According to PBE, HfLaNaO6Zr (space group Cm, no. 8) (remark: doubtful: it includes the strain energy of another functional's geometry) has an alloy formation enthalpy from the Imm2 parent compounds NaLaZr2O6 and NaLaHf2O6 of -0.178 meV atom⁻¹.